1. gallium nitride (GaN), pair made of Be at the Ga position and P at the N position, charge 0, spin 1/2, about Cs symmetry, nucleus: Ga with 3 N at 1.92 to 1.94 Å and 1 P at 2.24 Å, 2.24 Å from the atom with the most spin, mean of 2 alike: PBEsol on HSE06 geometries (remark: the sign means little, as η is near 1) ⁶⁹Ga quadrupole coupling constant -6.08 MHz
2. β-Ga2O3 [C2/m], Ca on Ga's site next to a vacancy of Ga, charge -1, spin 1/2, on the Ga site with 4 O at a mean 1.84 Å and the Ga site with 6 O at a mean 2.00 Å, about C1 symmetry, nucleus: Ga with 4 O at 1.80 to 1.97 Å, 2.71 Å from the atom with the most spin: DFT-HSE06 ⁶⁹Ga quadrupole coupling constant 47.2 MHz, η<sub>EFG</sub> 0.87, Voronoi spin population of the atom -0.003 electrons, local s-channel spin population (PAW-sphere projection) -0.002 electrons, PAW-sphere p spin population of the atom -0.005 electrons, atomic d spin population ρ<sub>d</sub> (PAW sphere) 0.002 electrons